First-principles data

Crystal  Space group  Case  Functional  Remark  Theoretical band gap [eV]  experiment
Ga$_5$AlP$_4$As$_2$  Cm  ε$_{biax}$ = -4.5% in the (100) plane  PBEsol  -  0.83  -
InGaP2  P3m1  -  HSE06@PBE  -  1.28  InGaP2 (phase not stated): band gap 1.83 eV (p-type)
CdZnO$_2$  Pmc2$_1$  -  LAK  -  0.61  -
YGaN$_2$  P-4m2  in the unit cell of InGaN$_2$  PBE  -  0.56  -
ZrSi$_5$N$_8$  Pm  ε$_{biax}$ = +1.5% in the (010) plane  HSE06@PBE  -  3.75  -
Cu3PS2Se2  C2  +2.25% shear strain between [100] and [010]  HSE06+D4  -  1.32  -
zirconium tetraiodide  P2/c  uniaxial ε_[100] = +2.4%, ε$_⊥$ = 0  PBE+D3(BJ)  -  1.76  -
Ta$_2$Mo$_2$Ge$_3$Si$_5$  Amm2  -  revTPSS  -  0.00  -
As$_4$Se$_4$BrClI$_2$  -  free-standing 2D crystal, uniaxial ε = +2.25% along the shortest lattice translation  HSEsol  doubtful: the k-points may have missed a band edge, or a crossing of bands  1.81  -
BaZnOSe  Pm  ε$_{biax}$ = +1.5% in the (001) plane  PBE  -  1.05  -
Li$_2$TaVSe$_6$  R3  -  r²SCAN  -  0.41  -
LaSb$_2$As$_3$  P-6m2  -  LDA  -  0.00  -
lithium tungsten oxide  Fd-3m  ε$_{biax}$ = -1.2% in the (001) plane  HSE06@PBE  -  6.49  unstrained Li2WO4 (R-3): optical gap 3.5 eV (indirect-transition Tauc fit, Kubelka-Munk Tauc plot)
HfZr$_2$TiSi$_8$  Cm  shear strain of +6.75% between the [001] and [010] directions  PBE  -  0.00  -
NbMoS4  R3m  +1.6% uniaxial strain along [1-100], other dimensions held  PBE+D3(BJ)  -  0.00  -
WTaS$_2$Se$_2$  P-6m2  shear strain of +2.25% between the [11-20] and [0001] directions  optB88-vdW  -  0.00  -
W$_2$MoSi$_6$  C222  -  HSEsol  -  0.35  -
Mg$_3$Zn$_2$S$_5$  Immm  -  HSE06@PBE  -  2.32  -
NaBiTe$_2$  R-3m  -  PBEsol  -  0.97  -
molybdenum diselenide  -  free-standing 2D crystal  HSE06@PBE  -  1.93  -
lithium orthothiophosphate  I-42m  +1% uniaxial strain parallel to [110]  HSE06@PBE  -  3.98  -
Ba$_3$Hf$_3$Al$_2$  P-4m2  -  PBE  -  0.00  -
ScBN$_2$  P3m1  in the unit cell of InBN$_2$  revTPSS  -  1.70  -
K2Li2AsBr  R3m  -  HSEsol  -  0.86  -
GaAl2As2Sb  P3m1  -  B3PW91  -  1.09  -
WMoSe$_4$  -  free-standing 2D crystal, both in-plane lattice constants changed by +1.2%  HSE06@PBE  doubtful: the step to a band edge, which was taken from another method's bands, may not hold here  2.01  -
Fe3GaO6  R3  +1% biaxial strain in the (0001) plane  LDA  -  0.37  -
HfZrC$_2$  R-3m  shear strain of +5.4% between the [0001] and [1-100] directions  PBEsol  -  0.00  -
GaSc$_5$N$_6$  Amm2  -1.5% biaxial strain in (001), no Poisson relaxation  r²SCAN  -  1.10  -
In$_3$GaAl$_2$N$_6$  Cm  -  PBE+D3  -  0.84  -
Cu₂GaScSe₄  I4̄  -  HSEsol  -  2.07  -
c-hafnia  -  -  GW (G₀W₀@PBE)  -  5.42  HfO2 (amorphous): band gap 5.7 eV (electron energy loss spectroscopy)